First-principles data

r²SCAN predicts that rhombohedral In$_{4}$Al$_{3}$As$_{6}$Sb in R3m has a m$_{e}$* of 0.06 mₑ.